Formula & Space group & Functional & Remark & Highest phonon wavenumber at q = 0 (without LO–TO splitting) [cm-1] \\
\hline
tetragonal AlGaSe$_{4}$Zn & I$\bar{4}$ & DFT (r2SCAN) & without LO-TO splitting & 368 \\